DFT results

r2SCAN run on tetragonal Ag6 As5 Ba2 (I4/mmm), neutral arsenic-site vacancy (V_As) (site 1 of 3), 26-atom supercell, referenced to the pure elements finished: defect formation energy = 1.19 eV